With GGA-PBEsol, we obtain for an AgNa2Cl3(010) slab in Immm (11.1 Å thick film) an ionization energy of 5.47 eV. Calculations on a film with its surfaces parallel to the (110) planes of MoTi2Mg (about 9 Å thick, orientation given in the ordered crystal's axes, with cadmium in place of the outermost magnesium) with DFT-LDA yield a density of states N(E) averaged over approximately E_F ± 0.2 eV of 1.237 states/eV per atom. With r2SCAN meta-GGA, we obtain for ordered Cd0.25Zn0.75Se in Cm a length of lattice vector a of 15.16 Å, a lattice parameter b of 4.072 Å and a c-axis length of 7.083 Å. With HSEsol, we obtain for neutral antisite mercury on the sulfur sublattice in ordered Cd0.5Hg0.5S0.5Te0.5 in I212121 (32-atom simulation cell) a calculated max. energy gap near E_F of 0.388 eV. Calculations on a TcKRb2O4(100) slab in I-4 (9.5 Å thick film) with HSE06 hybrid DFT yield a calculated VBM–CBM gap of 1.51 eV. With MACE-MPA-0 (machine-learned potential), we obtain for Zn substituting for Ga in Zr4GaC2P in P-6m2 (1 in 4) an energy of substitution of 0.73 eV. With SG4, we obtain for Rh substituting for Se (site 1 of 3) in HfSe3 in P21/m (1 in 24) (remark: doubtful: it includes the strain energy of another functional's geometry) an energy of substitution of 1.47 eV. With HSE06 hybrid DFT, we obtain for a barite-type TlO4Cl(100) slab (9.3 Å thick film) a calculated E_g^dir of 6.249 eV. With rev-vdW-DF2, we obtain for WNb2TaS8 in Pmm2 a density of states N(E) averaged over approximately E_F ± 0.4 eV of 0.546 states/eV per atom. Calculations on sodium replacing zirconium in ordered Zr0.5Ti0.5Te2 in P2/m (1/4 substitution) with rVV10 yield a length of lattice vector a of 6.571 Å, a lattice parameter b of 3.939 Å, a c-axis length of 6.922 Å, a mean distance between the dopant and its 6 nearest neighbours of 3.046 Å and a ΔV_atom/V_atom of 0.524 %. Calculations on a film with its surfaces parallel to the (10-11) planes of SnAg6Mg8 (about 13 Å thick, orientation given in the ordered crystal's axes, with zinc in place of the outermost silver) with GGA-PBEsol yield a density of states N(E) averaged over approximately E_F ± 0.2 eV of 0.421 states/eV per atom. With HSE06 hybrid DFT, we obtain for ordered In0.875Ga0.125P0.75As0.25 in Pm a calculated max. energy gap near E_F of 1.154 eV and a calculated highest occupied to lowest unoccupied eigenvalue gap of 1.154 eV.